Calculated properties

Crystal & Symmetry & Case & Method & Distance from the Ag atom to its nearest neighbour, Te (charge -1) [Å] & Displacement of the Ag atom from the lattice site (charge -1) [Å] \\
\hline
α-GeTe & R3m & silver atom occupying a germanium lattice site & DD-RSH-CAM & 2.88 & 0.08 \\